Simulation summary

- HgCd₃Te₄ (space group P4̄m2), Tm dopant on a Hg site (Tm_Hg): HSE (remark: 4f levels left out) transition level above valence band (+1/0) 1.11 eV, transition level below conduction band (+1/0) 0.00 eV
- InSiSe₃ (space group C2/m), F dopant on a Se site (F_Se), lattice site 4i, frac. coords [0.31, 0, 0.39]: r²SCAN+rVV10 with HSE06 band edges transition level above valence band (+1/0) 1.23 eV, transition level below conduction band (+1/0) 0.02 eV, transition level above valence band (0/-1) 1.24 eV, transition level below conduction band (0/-1) 0.02 eV
- SrSi₇N₁₀ (space group Pc), Si interstitial (Siᵢ): r²SCAN with HSE06 band edges transition level above valence band (+4/+3) 0.41 eV, transition level below conduction band (+4/+3) 4.91 eV, transition level above valence band (+3/+2) 1.09 eV, transition level below conduction band (+3/+2) 4.24 eV, transition level above valence band (+2/+1) 2.80 eV, transition level below conduction band (+2/+1) 2.52 eV
- Ba2CaAl2P4 (space group C2/m), Dy on Ca's site: HSE (remark: 4f levels left out) transition level above valence band (+1/0) 1.00 eV, transition level below conduction band (+1/0) 0.02 eV